PdTlCsBr<sub>4</sub> (Pmmm, orthorhombic) was studied in r2SCAN+rVV10, where its number of electrons in occupied 5p states per Cs atom equals 6.0, its barycentre of the filled part of the Cs 5p band referenced to the valence band edge E<sub>v</sub> equals -7.07 eV, its number of electrons in occupied 6s states per Tl atom equals 2.0, its barycentre of the filled part of the Tl 6s band referenced to the valence band edge E<sub>v</sub> equals -3.43 eV, its number of electrons in occupied 6p states per Tl atom equals 0.8 and its number of electrons in occupied 4d states per Pd atom equals 8.9. Within r²SCAN, Pt<sub>3</sub>PdCo (C2/m, monoclinic) is found to have a Bader partial charge averaged over Co sites of 0.68 e, a Bader partial charge averaged over Pd sites of -0.01 e and a Bader partial charge averaged over Pt sites of -0.22 e. NbTeSe (R3m, rhombohedral) was studied in r2SCAN+rVV10, where its imaginary part of the interband dielectric function at 0.5 eV equals 0.00, its imaginary part of the interband dielectric function at 0.75 eV equals 1.0, its imaginary part of the interband dielectric function at 1 eV equals 7.7, its imaginary part of the interband dielectric function at 1.25 eV equals 11, its imaginary part of the interband dielectric function at 1.5 eV equals 8.3 and its imaginary part of the interband dielectric function at 2 eV equals 8.0. Within r²SCAN, Pr3Os2O10 (C2/m) is found to have a formation enthalpy of -2.5 eV atom⁻¹. Within r2SCAN+U shifted to the HSE06 gap, MnBaF<sub>5</sub> (P2<sub>1</sub>2<sub>1</sub>2<sub>1</sub>, orthorhombic) is found to have a refractive index n<sub>a</sub> at 589 nm of 1.60, a refractive index n<sub>b</sub> at 589 nm of 1.58 and an index of refraction for c-polarized light (589 nm) of 1.62. URe2 (Cmcm) was studied in r²SCAN, where its ρλ along the worst axis equals 17.2 ×10⁻¹⁶ Ω m² and its charge-current spin polarization P<sub>j</sub> equals -33 %. Within r²SCAN, ZrTiMoCu (F-43m) is found to have a Bader partial charge averaged over Zr sites of 1.20 e, a Bader partial charge averaged over Ti sites of 1.18 e, a Bader partial charge averaged over Mo sites of -1.39 e and a Bader partial charge averaged over Cu sites of -0.99 e. Mn<sub>2</sub>SrF<sub>6</sub> (P-31m, trigonal) was studied in r2SCAN+U, where its effective mass of electrons equals 0.54 m₀. Fe<sub>8</sub>TaZr<sub>3</sub> (R3m, rhombohedral) was studied in r²SCAN, where its plasma frequency ω<sub>p</sub> equals 3.43 eV, its √⟨v_F²⟩ equals 3.27 ×10⁵ m/s, its λ × ρ<sub>0</sub> equals 14.4 ×10⁻¹⁶ Ω m², its lowest Drude plasma frequency equals 3.21 eV, its ω<sub>p</sub>,max equals 3.54 eV and its ρλ product along the best axis equals 13.5 ×10⁻¹⁶ Ω m². NbP2S8 (P-4n2) was studied in r²SCAN, where its EFG V<sub>zz</sub> (Nb) equals 4.26 ×10²¹ V/m², its electric field gradient asymmetry η at the niobium nucleus equals 0.54, its Nb quadrupolar coupling constant C<sub>Q</sub> (absolute value) equals 33.0 MHz, its highest-frequency Nb NQR line equals 5.37 MHz, its EFG V<sub>zz</sub> (P) equals -4.00 ×10²¹ V/m² and its electric field gradient asymmetry η at the phosphorus nucleus equals 0.63. Within r²SCAN, SrCa2Ga2Al2 (R-3m) is found to have a DOS at the Fermi level of 0.48 per eV per atom. KHPO<sub>3</sub>F (P2<sub>1</sub>, monoclinic) was studied in r²SCAN, where its r2SCAN band gap before spin-orbit correction equals 6.04 eV. Sn-119 Mossbauer data on Sn<sub>2</sub>In<sub>3</sub>Ca (Cmmm, orthorhombic) was studied in r²SCAN, where its isomer shift (IS) at the Sn site relative to CaSnO<sub>3</sub> or SnO<sub>2</sub> equals 2.69 mm/s, its Mössbauer quadrupole splitting of tin equals 0.17 mm/s, its EFG V<sub>zz</sub> (Sn) equals -2.03 ×10²¹ V/m² and its electric field gradient asymmetry η at the tin nucleus equals 0.36. Within HSE06, RhFeCoO<sub>4</sub> (P4<sub>1</sub>22, tetragonal) is found to have a magnitude of the largest Fe magnetic moment within atomic spheres of 4.04 Bohr magnetons, a magnitude of the largest Co magnetic moment within atomic spheres of 2.48 Bohr magnetons and a magnitude of the largest O magnetic moment within atomic spheres of 0.15 Bohr magnetons. LiNaCs<sub>2</sub>Te<sub>2</sub> (Ibam, orthorhombic) was studied in HSE06, where its theoretical band gap equals 3.0 eV. Within r²SCAN, BiPd<sub>2</sub>Mg (P4/mmm, tetragonal) is found to have an EFG V<sub>zz</sub> (Mg) of 1.20 ×10²¹ V/m², an electric field gradient asymmetry η at the magnesium nucleus of 0.00, a Mg quadrupolar coupling constant C<sub>Q</sub> (absolute value) of 5.77 MHz, a highest-frequency Mg NQR line of 1.73 MHz, an EFG V<sub>zz</sub> (Pd) of -2.77 ×10²¹ V/m² and an electric field gradient asymmetry η at the palladium nucleus of 0.00.